* PdP3 (Im-3): DFT (r2SCAN) modulus of elasticity in shear 59 GPa, modulus of elasticity in tension 151 GPa
* HfSb (P213): DFT (r2SCAN) modulus of elasticity in shear 61 GPa, modulus of elasticity in tension 155 GPa
* Na6Ge2S7 (C2/c): DFT (r2SCAN) modulus of elasticity in shear 13 GPa, modulus of elasticity in tension 34 GPa
* delafossite LuAgO2: r²SCAN+rVV10 modulus of elasticity in shear 31 GPa, modulus of elasticity in tension 87 GPa
* Ca2HgZnS4 (I-42m): r²SCAN+rVV10 modulus of elasticity in shear 6 GPa, modulus of elasticity in tension 19 GPa
* La2Cu7Ga3 (P2/m): DFT (r2SCAN) modulus of elasticity in shear 46 GPa, modulus of elasticity in tension 121 GPa
* spinel CdSc2Se4: r²SCAN+rVV10 modulus of elasticity in shear 21 GPa, modulus of elasticity in tension 57 GPa
* InSn2Br5 (I4/mcm): r²SCAN+rVV10 modulus of elasticity in shear 11 GPa, modulus of elasticity in tension 27 GPa
* HfTi4Te10 (P-3m1): r²SCAN+rVV10 modulus of elasticity in shear 21 GPa, modulus of elasticity in tension 51 GPa
* Ba4Nb3O10 (I4/mmm): DFT (r2SCAN) modulus of elasticity in shear 74 GPa, modulus of elasticity in tension 190 GPa
* GdNi3 (R-3m): DFT (r2SCAN) modulus of elasticity in shear 59 GPa, modulus of elasticity in tension 154 GPa
* ScNi4As2 (P42/mnm): DFT (r2SCAN) modulus of elasticity in shear 66 GPa, modulus of elasticity in tension 174 GPa
* Sn3Ge (P-4m2): DFT (r2SCAN) modulus of elasticity in shear 29 GPa, modulus of elasticity in tension 72 GPa
* Ba2CaRh (C2/m): r²SCAN+rVV10 modulus of elasticity in shear 6 GPa, modulus of elasticity in tension 17 GPa
* La5Si2Te2 (Cmce): DFT (r2SCAN) modulus of elasticity in shear 25 GPa, modulus of elasticity in tension 65 GPa
* Sr3SbN (P63/mmc): r²SCAN+rVV10 modulus of elasticity in shear 35 GPa, modulus of elasticity in tension 83 GPa